Task: estimate the DFT-r2SCAN result for orthorhombic TaRu5 [No. 38].
Answer: average DOS within approximately ±0.4 eV of the Fermi level 0.947 states/eV per atom

Task: estimate the DFT-PBEsol result for monoclinic Cu3AuAg8 [No. 12].
Answer: average DOS within approximately ±0.4 eV of the Fermi level 0.260 states/eV per atom and Γ-point frequency of the computational cell's topmost phonon branch 197.3 cm-1

Q: What does WC give for orthorhombic Hf2TiZr6Ag3 [No. 65] (+3% biaxial strain in the (001) plane)?
A: The average DOS within approximately ±0.4 eV of the Fermi level is 0.926 states/eV per atom.

Q: What does DFT-PBEsol give for tetragonal FeNi2HgN [No. 123]?
A: The average DOS within approximately ±0.4 eV of the Fermi level is 0.898 states/eV per atom, the DOS spin polarization near E_F is -27.86 % and the maximum site-projected spin moment is 2.011 μ_B.

Q: What does rev-vdW-DF2 give for tetragonal PtRuNi2Si2 [No. 99]?
A: The average DOS within approximately ±0.4 eV of the Fermi level is 0.758 states/eV per atom.

Q: What does DFT-r2SCAN give for tetragonal Sc2MnAgC [No. 123] (+1% uniaxial strain along [001])?
A: The average DOS within approximately ±0.4 eV of the Fermi level is 0.480 states/eV per atom, the Γ-point frequency of the computational cell's topmost phonon branch is 692.7 cm-1, the maximum site-projected spin moment is 3.142 μ_B, the E_strain is 1.079 meV/atom and the uniaxial stress (+ tensile, − compressive) is 2.090 GPa.

Q: What does rVV10 give for orthorhombic ScAgGa [No. 38]?
A: The average DOS within approximately ±0.4 eV of the Fermi level is 0.674 states/eV per atom.

Q: What does DFT-r2SCAN give for monoclinic Al8CoPtNi2 [No. 12]?
A: The average DOS within approximately ±0.4 eV of the Fermi level is 0.310 states/eV per atom and the Γ-point frequency of the computational cell's topmost phonon branch is 389.1 cm-1.

Task: estimate the DFT-r2SCAN result for ZrVSn [P4/nmm].
Answer: average DOS within approximately ±0.4 eV of the Fermi level 0.548 states/eV per atom

Q: What does vdW-DF3-opt2 give for monoclinic SnGeTe2 [No. 6]?
A: The average DOS within approximately ±0.4 eV of the Fermi level is 0.150 states/eV per atom and the GeTe–SnTe mixing energy (P3m1 endmembers as reference) is 7.589 meV/atom.

Q: What does PBEsol+SOC give for alpha-Ge?
A: The average DOS within approximately ±0.4 eV of the Fermi level is 0.043 states/eV per atom.

Task: estimate the DFT (LDA) result for orthorhombic IrC2 [No. 71].
Answer: average DOS within approximately ±0.4 eV of the Fermi level 0.344 states/eV per atom